{"compound": "clean 2×1-reconstructed Si(001) surface containing rebonded SB steps", "system": "reaction AsH3(g) → AsH2* + H* (dissociative adsorption) at two neighbouring rebonded atoms at a step's foot (bare Si and bare Si), 4.73 nm² cell", "method": "r2SCAN+rVV10", "remark": "a structure isn't fully relaxed; the steps were kept buckled, though a level form with spins is lower in some methods", "length of the newly formed As-Si bond in the product [Å]": 2.38, "length of the newly formed H-Si bond in the product [Å]": 1.49}